Calculated properties

When a Ga$_\text{Si}$-Au$_\text{Si}$ pair in diamond cubic Si (charge -1, spin 1/2, about Cs symmetry, nucleus: Au with 3 Si at 2.36 to 2.39 Å and 1 Ga at 2.65 Å, part of the defect, 2.39 Å from the atom with the most spin) is calculated with hybrid DFT (HSE06) (remark: transition-metal guests' couplings missed their lab check; the orbital term is left out, and may be large), the isotropic part of the ¹⁹⁷Au hyperfine tensor is -40.7 MHz and the b(¹⁹⁷Au) (A$_∥$ = A$_{iso}$ + 2b) is 19.7 MHz.